Task: estimate the r2SCAN result for PdTm2Si3 (P6/mmm, hexagonal).
Answer: mean screening shift of the Pd 3d5/2 core level 0.77 eV